DFT results

With r2SCAN meta-GGA, we obtain for Nb10Ge7 (space group P-31m) (anion: Ge) an energy of hydrolysis to GeH4 of -0.70 eV per H₂O.
Calculations on ordered TbGe₀.₂₅Si₀.₇₅ (space group Pmm2, #25) (anion: Ge) with r2SCAN meta-GGA yield an energy of hydrolysis to GeH4 of -2.18 eV per H₂O.